Simulation summary

VASP (PBEsol, Makov-Payne) predicts that threefold-coordinated oxygen vacancy adjacent to Mg in polar HfO2 at Δμ(O) = −2 eV has a depth of the first electron of 1.06 eV, a relaxation energy of the first electron of 1.04 eV, a correlation energy U of 0.339 eV and a binding energy of 1.67 eV.